DFT results

Crystal & Space group & Theory & Lowest zone-centre optic mode frequency (negative when imaginary) [cm⁻¹] & Phonon-limited basal-plane resistivity at 300 K [micro-ohm cm] & Phonon contribution to the c-axis resistivity at 300 K [micro-ohm cm] & Electron-phonon mass enhancement parameter λ & Electron mean free path λ (300 K) [nm] \\
\hline
Ti3Ru2In3 & P-62m & GGA-PBEsol & 76.38 & 92.07 & 50.49 & 0.715 & 2.578 \\